Computed values

optB88-vdW gives rhombohedral InCrO2 in #166 (remark: doubtful) a spin polarisation near the Fermi level of 63.63 %.